First-principles data

According to r²SCAN+rVV10//rev-vdW-DF2, Ru(acac)2(CO)2 adsorbed on Ru(0001) precovered with 15.7 Zn per nm² (1.59 nm² cell, acac: acetylacetonate) (remark: the same calculation in rev-vdW-DF2 missed its lab check on clean surfaces; it binds differently on the clean surface) has an E_ads − E_ads(clean surface), positive if weaker of 3.03 eV.
According to optB88-vdW//rev-vdW-DF2, chd adsorbed on Rh(111) precovered with 1.9 (Cp) per nm² (1.57 nm² cell, chd: 1,3-cyclohexadiene) (remark: the same calculation in rev-vdW-DF2 missed its lab check on clean surfaces; the clean surface's cell may differ in width) has an E_ads − E_ads(clean surface), positive if weaker of 0.20 eV.
At the optB88-vdW//rev-vdW-DF2 level, Ni(CH2CHCH) on Al/Ni-terminated NiAl(110) in the presence of preadsorbed Al(CH3) (6.4 × 10¹⁴ cm⁻²) (0.94 nm² cell) (remark: the same calculation in rev-vdW-DF2 missed its lab check on clean surfaces; the layer rearranges into a higher form than its reference, and a lower one may exist; an adsorbed state may be short-lived; it binds differently on the clean surface) shows an E_ads − E_ads(clean surface), positive if weaker of 0.31 eV.
According to RPBE//rev-vdW-DF2, HCHO adsorbed on Ir(111) precovered with 2.9 CH2CHCH2 per nm² (1.03 nm² cell) (remark: the same calculation in rev-vdW-DF2 missed its lab check on clean surfaces; an adsorbed state may be short-lived) has an E_ads − E_ads(clean surface), positive if weaker of 0.36 eV.
At the r²SCAN+rVV10//rev-vdW-DF2 level, MoO2I2 adsorbed on Mo(321) already carrying 5.4 I adatoms per square nanometre (1.11 nm² cell) (remark: the same calculation in rev-vdW-DF2 missed its lab check on clean surfaces; the layer rearranges into a higher form than its reference, and a lower one may exist; it may split as it lands) shows an E_ads − E_ads(clean surface), positive if weaker of 3.19 eV.
According to r²SCAN+rVV10//rev-vdW-DF2, Co(CH2CHCH2)(CO)3 adsorbed on Co/Si-terminated CoSi(100) precovered with 2.6 N(CH3)2 per nm² (1.56 nm² cell) (remark: the same calculation in rev-vdW-DF2 missed its lab check on clean surfaces; an adsorbed state may be short-lived; the energy of spin polarization is rev-vdW-DF2's; the slab's lower magnetic state isn't used) has an E_ads − E_ads(clean surface), positive if weaker of 0.39 eV.
According to optB88-vdW//rev-vdW-DF2, adsorbed AlH3(N(CH3)3) on CoAl(110) with mixed Al/Co termination and a precoverage of 6.6 CO per nm² (0.91 nm² cell) (remark: the same calculation in rev-vdW-DF2 missed its lab check on clean surfaces; it may split as it lands) has an E_ads − E_ads(clean surface), positive if weaker of 0.39 eV.
According to RPBE//rev-vdW-DF2, SiH3SiHSiH3(ads) on CoSi2(111) (Si-term., 3.6 CO/nm² preadsorbed) (1.12 nm² cell) (remark: the same calculation in rev-vdW-DF2 missed its lab check on clean surfaces; an adsorbed state may be short-lived; a bond is so stretched that an adsorbate may be little more than its pieces) has an E_ads − E_ads(clean surface), positive if weaker of 0.90 eV.
At the RPBE//rev-vdW-DF2 level, SiH3SiH2SiH2 adsorbate on the Si-terminated (011) surface of IrSi (axis setting b < a < c) precovered with 7.6 Si atoms per nm² (1.57 nm² cell) (remark: the same calculation in rev-vdW-DF2 missed its lab check on clean surfaces; an adsorbate has partly split; an adsorbed state may be short-lived) shows an E_ads − E_ads(clean surface), positive if weaker of 1.05 eV.
At the RPBE//rev-vdW-DF2 level, SiH3N(CH3)2_ad on the Si termination of tetragonal MoSi2(112) already bearing Mo adatoms at an areal density of 19.4 nm⁻² (1.24 nm² cell) (remark: the same calculation in rev-vdW-DF2 missed its lab check on clean surfaces; the surface itself rearranges; the layer rearranges into a lower form than its reference; an adsorbed state may be short-lived; it may split as it lands; it binds differently on the clean surface) shows an E_ads − E_ads(clean surface), positive if weaker of -2.49 eV.
At the optB88-vdW//rev-vdW-DF2 level, SiH3N(CH3)2 adsorbed on a NiSi(111) surface terminated by nickel and silicon and already carrying 1.9 cyclopentadienyl ligands per square nanometer (1.54 nm² cell) (remark: the same calculation in rev-vdW-DF2 missed its lab check on clean surfaces; an adsorbed state may be short-lived; it may split as it lands; the clean surface's cell may differ in width) shows an E_ads − E_ads(clean surface), positive if weaker of 0.33 eV.
At the r²SCAN+rVV10//rev-vdW-DF2 level, adsorbed RuF5 on Al-terminated RuAl(100) carrying 11.2 pre-adsorbed F per nm² (1.07 nm² cell) (remark: the same calculation in rev-vdW-DF2 missed its lab check on clean surfaces; the surface itself rearranges; the layer rearranges into a higher form than its reference, and a lower one may exist; it may split as it lands) shows an E_ads − E_ads(clean surface), positive if weaker of 3.29 eV.